According to r2SCAN, cleavage on the (110) plane of RuTi in Pm-3m (cut between atomic planes 2.17 Å apart, with Ru and Ti outermost on both sides) has a rigid decohesion energy at an opening of 1.4 Å of 3.999 J m-2, a rigid decohesion energy at an opening of 1.9 Å of 4.883 J m-2, a rigid decohesion energy at an opening of 2.6 Å of 5.505 J m-2, a rigid decohesion energy at an opening of 3.6 Å of 5.801 J m-2 and a rigid separation energy in the large-separation limit of 5.888 J m-2.

At the r2SCAN level, mode I cleavage on (0001) in hexagonal Re in P63/mmc (bulk interplanar distance at the cut d = 2.23 Å) (remark: in r2SCAN the structure is unstable, or nearly so, even before it's strained) shows a rigid decohesion energy at an opening of 1.05 Å of 3.704 J m-2, a rigid decohesion energy at an opening of 1.4 Å of 4.625 J m-2, a rigid decohesion energy at an opening of 1.9 Å of 5.412 J m-2, a rigid decohesion energy at an opening of 2.6 Å of 5.903 J m-2, a rigid decohesion energy at an opening of 3.6 Å of 6.100 J m-2 and a rigid separation energy in the large-separation limit of 6.156 J m-2.

At the r2SCAN level, mode I cleavage on (110) in tetragonal RuO2 in P42/mnm (tetragonal rutile structure, split between adjacent oxygen planes spaced 0.70 Å apart) (remark: alternating moments, which are left out, would lower it) shows a rigid decohesion energy at an opening of 1.05 Å of 2.452 J m-2, a rigid decohesion energy at an opening of 1.4 Å of 2.840 J m-2, a rigid decohesion energy at an opening of 1.9 Å of 3.114 J m-2, a rigid decohesion energy at an opening of 2.6 Å of 3.261 J m-2, a rigid decohesion energy at an opening of 3.6 Å of 3.322 J m-2 and a rigid separation energy in the large-separation limit of 3.343 J m-2.

According to PBEsol, cleavage through a sheet of Sn on Fe sites in the (100) plane of Fe in Im-3m (3.22 Sn per nm² or 1 per 4 primitive cells of the plane, neutral cell, cut between atomic planes 1.39 Å apart) has a rigid decohesion energy at an opening of 0.25 Å of 0.335 J m-2, a rigid decohesion energy at an opening of 0.45 Å of 0.910 J m-2, a rigid decohesion energy at an opening of 0.59 Å of 1.376 J m-2, a rigid decohesion energy at an opening of 0.65 Å of 1.579 J m-2, a rigid decohesion energy at an opening of 0.9 Å of 2.364 J m-2 and a rigid decohesion energy at an opening of 1.4 Å of 3.498 J m-2.

At the r2SCAN level, cleavage on the (0001) plane of Ga2O3 in R-3c (corundum-type structure, cut between atomic planes 0.60 Å apart, with Ga outermost on both sides) shows a rigid decohesion energy at an opening of 1.05 Å of 3.213 J m-2, a rigid decohesion energy at an opening of 1.4 Å of 4.011 J m-2, a rigid decohesion energy at an opening of 1.9 Å of 4.684 J m-2, a rigid decohesion energy at an opening of 2.6 Å of 5.100 J m-2, a rigid decohesion energy at an opening of 3.6 Å of 5.283 J m-2 and a rigid separation energy in the large-separation limit of 5.334 J m-2.

At the r2SCAN level, mode I cleavage on (310) in cubic Si in Fd-3m (one atomic layer split between the two cleavage faces) (remark: this cut was chosen for its relaxed work, and a flat one may break fewer bonds) shows a rigid decohesion energy at an opening of 0.15 Å of 0.097 J m-2, a rigid decohesion energy at an opening of 0.3 Å of 0.356 J m-2, a rigid decohesion energy at an opening of 0.45 Å of 0.731 J m-2, a rigid decohesion energy at an opening of 0.6 Å of 1.180 J m-2, a rigid decohesion energy at an opening of 0.76 Å of 1.704 J m-2 and a rigid decohesion energy at an opening of 0.8 Å of 1.837 J m-2.

According to r2SCAN, cleavage fracture along a (10-10) sheet of Fe_i defects in hexagonal AlN in P63mc (wurtzite-type, 1 Fe per 4 planar primitive cells (1.62 at./nm²), electrically neutral cell, fracture through the 1.79 Å gap between atomic planes, Al and N in the outermost layer of each face) has a rigid decohesion energy at an opening of 0.25 Å of 0.482 J m-2, a rigid decohesion energy at an opening of 0.45 Å of 1.185 J m-2, a rigid decohesion energy at an opening of 0.65 Å of 1.913 J m-2, a rigid decohesion energy at an opening of 0.9 Å of 2.721 J m-2, a rigid decohesion energy at an opening of 1.4 Å of 3.862 J m-2 and a rigid decohesion energy at an opening of 2.2 Å of 4.765 J m-2.

According to r2SCAN, mode I cleavage on (111) in cubic BeTe in F-43m (interlayer spacing 2.45 Å at the cut, Be termination on one face and Te on the other) has a rigid decohesion energy at an opening of 1.05 Å of 1.137 J m-2, a rigid decohesion energy at an opening of 1.4 Å of 1.522 J m-2, a rigid decohesion energy at an opening of 1.9 Å of 1.953 J m-2, a rigid decohesion energy at an opening of 2.6 Å of 2.275 J m-2 and a rigid decohesion energy at an opening of 3.6 Å of 2.431 J m-2.